When Ca2AlNbO6 (space group No. 87) is calculated with r²SCAN (remark: doubtful), the hole conductivity effective mass (directional harmonic mean) is 1.812 m0. When Au2Al2Se3S (space group Pm) is calculated with r2SCAN+D3(BJ), the hole conductivity effective mass (directional harmonic mean) is 0.332 m0, the ω_max(Γ) of the simulation cell is 470.8 cm^-1 and the E_mix (ref. AuAlS2 and AuAlSe2, both Pccm) is 1.134 meV per atom. We ran r²SCAN on Cs2Ca2SbBi (space group No. 99) (remark: doubtful) and found that its hole conductivity effective mass (directional harmonic mean) is 2.469 m0. We ran r²SCAN on Ga2BP3 (space group No. 156) and found that its hole conductivity effective mass (directional harmonic mean) is 0.245 m0. When RbK3Na2Sb2 (space group No. 156) is calculated with r2SCAN-L, the hole conductivity effective mass (directional harmonic mean) is 0.792 m0. We ran r2SCAN+D3(BJ) on P4O2S2TeSe (space group No. 8) and found that its hole conductivity effective mass (directional harmonic mean) is 0.408 m0. We ran SG4 on Ba2CuAgCd2S5 (space group No. 8) and found that its hole conductivity effective mass (directional harmonic mean) is 0.732 m0 and its E_mix (ref. Ba2Cu2Cd2S5 and Ba2Ag2Cd2S5, both C2/m) is 0.461 meV per atom. We ran r²SCAN on Cs2Li4BiSb (space group No. 25) (remark: doubtful) and found that its hole conductivity effective mass (directional harmonic mean) is 0.340 m0. We ran rev-vdW-DF2 on BaSn2Te3 (space group No. 164) and found that its hole conductivity effective mass (directional harmonic mean) is 0.221 m0. When Sr2AsBr (space group No. 166) is calculated with mBEEF, the hole conductivity effective mass (directional harmonic mean) is 0.852 m0. When GaB4As2P2Sb (space group No. 1) is calculated with r²SCAN, the hole conductivity effective mass (directional harmonic mean) is 0.243 m0, the ω_max(Γ) of the simulation cell is 714.3 cm^-1 and the E_mix (ref. GaB4P4Sb and GaB4As4Sb, both I-4) is 2.754 meV per atom. When CsLi2TeCl (space group No. 107) is calculated with r²SCAN (remark: doubtful), the hole conductivity effective mass (directional harmonic mean) is 1.189 m0.